DFT results

According to PET-OMAD-S (machine-learned potential), Be₃Mg [P6̄m2] has a bulk modulus B of 75 GPa.
According to DFT (r2SCAN), the (001) surface of pyrite-type RuS2 [Pa-3] (8.4 Å film) has an average nearest-neighbor distance of 2.212 Å, a separation of the film's two opposite outermost atomic planes of 6.821 Å and a minimum nearest-neighbour distance of 2.174 Å.